formula  symmetry  theory  optical absorption per unit volume of a small spherical particle in water between 400 and 700 nm [μm²/μm³]  optical absorption per unit volume of a small spherical particle in water between 700 and 1350 nm [μm²/μm³]
Au2Sb3  R-3m  r2SCAN+rVV10  6.1  1.7
Y4InC2Bi  P-6m2  r2SCAN  24  6.5
Ti4ZnAlN2  P-6m2  r2SCAN  15  5.4
CaPd2Zn9  I4_1/amd  r2SCAN  18  3.1
Mg3Ir4Ga4  Immm  r2SCAN  14  5.0
Ca3Cu2Ga7  R-3m  r2SCAN  16  3.9
La2PSe  Pmmn  r2SCAN+rVV10  8.5  24
Ca2GaSi  P2_1/m  r2SCAN  14  5.3
Ba5In5Sn  P-6m2  r2SCAN  17  4.6
HfTa2Cr8Al  P3m1  r2SCAN  8.8  3.0
UGa3  Pm-3m  r2SCAN  11  4.5
TiNi2Zn  Fm-3m  r2SCAN  10  7.4